Simulation summary

formula, symmetry, theory, remark, energy of mixing from VO2 and SnO2 in the P42/mnm structure [meV/atom]
VSnO4, I41md, DFT (r2SCAN), doubtful: it includes the strain energy of another functional's geometry, 51.88